DFT results

When the band of the Si-S stretch of S bonded to Ge and Si (one mode per cell) at the reacting site after the step S-H* + SiMe3(NMe2) → S-SiMe3* + HNMe2 on Ge(100)-(2×1), with one SH and one H on each dimer, and every SH on the same side of the row (1.3 nm² cell) is calculated with PBEsol (remark: the product may have lower forms), the mean length of the stretching bonds is 2.182 Å.
We ran ωB97M-V/SMD//B3LYP-D4 with 12 explicit outer waters on the [WO₂(H₃SiO₄)₂(OH)(H₂O)]⁻ anion in water (octahedral, singlet, ligand bound by 2 O, protonated at O ×6; ligand, in any protonation state: silicate) and found that its total intrinsic atomic orbital charge on the outer waters is -0.11 e.
When an O atom (bonded to 1 In and 3 Zn; 3.60 Å from the defect) at an O vacancy with one H 4.2 Å away (charge -1; as H on metal; the missing O was bonded to 2 In and 2 Zn; the metals nearest to the vacant site are In at 1.6 Å, Zn at 2.0 Å, Zn at 2.5 Å, In at 3.1 Å and Zn at 3.3 Å) in amorphous In-Zn oxide (In:Zn = 1:2) is calculated with HSE06 on r2SCAN geometries (remark: such values missed their lab check; a learned potential made the glass; it may ionize in a larger cell; metals trap two of the electrons, and in HSE06 such forms are almost never as stable as charge +1; the sign means little, as η is near 1), the quadrupole coupling C_Q of ¹⁷O is 2.71 MHz.
We ran r2SCAN+rVV10 on rev-vdW-DF2 geometries on an ordered monolayer of the phosphonic acid C6H2F5O3P (R-PO(OH)2 → RPO3H* + ½ H2, R = pentafluorophenyl) on bare (111)-oriented gold surface (remark: not checked against measurements; without the herringbone reconstruction; a small difference, which magnifies errors) and found that its reaction energy per added molecule (on going from 2.75 to 3.43 per nm², negative if favourable) is -1.5 eV and its reaction energy per added molecule (on going from 3.43 to 3.92 per nm², negative if favourable) is -1.6 eV.
When hydrolysis of the Si-N bond of SiF₂-NH in ring SiF₂NH(SiH₂NH), a cluster model of silicon nitride, in water (in neat water with 3 additional explicit waters, associative route) is calculated with r2SCAN-D4/SMD//B3LYP-D4 (remark: this method missed its lab check), the Gibbs energy of the reactant complex relative to the separated reactants (25 °C) is 21.0 kJ/mol, the Gibbs energy of the first transition state relative to the separated reactants (Si-O forms, 25 °C) is 23.7 kJ/mol, the Gibbs energy of the first intermediate relative to the separated reactants (adduct, 25 °C) is 11.7 kJ/mol, the Gibbs energy of the second transition state relative to the separated reactants (3 H transfers, 25 °C) is 9.2 kJ/mol, the Gibbs energy of the second intermediate relative to the separated reactants (adduct, 25 °C) is -77.0 kJ/mol and the Gibbs energy of the third transition state relative to the separated reactants (Si-N breaks, 25 °C) is -76.0 kJ/mol.
We ran HSE06 on a Zn–Mn defect pair (Zn_Ga–Mn_Ga) in wurtzite gallium nitride (P6₃mc) (charge +1, spin 1, about Cs symmetry, nucleus: Mn with 4 N at 1.75 to 1.83 Å, part of the defect and with the most spin) (remark: transition-metal guests' couplings missed their lab check; the orbital term is left out, and may be large) and found that its principal ⁵⁵Mn hyperfine value (smallest in size) is -45.6 MHz, its principal ⁵⁵Mn hyperfine value (middle in size) is -72.9 MHz, its principal ⁵⁵Mn hyperfine value (largest in size) is -102 MHz and its core-polarization part of the isotropic ⁵⁵Mn hyperfine coupling is -273 MHz.
When a Zn atom (bonded to 4 O at 1.92 to 2.08 Å) in indium zinc oxide (amorphous, 5 In per 1 Zn) (pristine, quenched model 7) is calculated with HSE06 on r2SCAN geometries (remark: such values missed their lab check; a learned potential made the glass; the sign means little, as η is near 1), the quadrupole coupling C_Q of ⁶⁷Zn is -29.0 MHz.
We ran PBE0-D3(BJ) on r2SCAN+rVV10 geometries on the reaction Si-O + H2S → Si-SH + H-O of one molecule with one Si-O bond in amorphous Si2N2O (at one 1.64 Å bond picked as typical, with the attacked Si bonded to 1 O and 3 N, and the leaving O to 2 Si at an angle of 133° to the bond) (remark: barely checked against measurements; a learned potential made the glass; probably about 0.2 eV too low, to judge by coupled cluster on molecules; the attacked bond doesn't fully break) and found that its transition-state energy (relative to the free gas and the empty glass) is 3.40 eV.